Computed values

compound; space group; functional; remark; formation energy [eV per atom]
ordered Sn0.5Si0.5O2; P-3m1; DFT (LDA); doubtful: it includes the strain energy of another functional's geometry; -2.07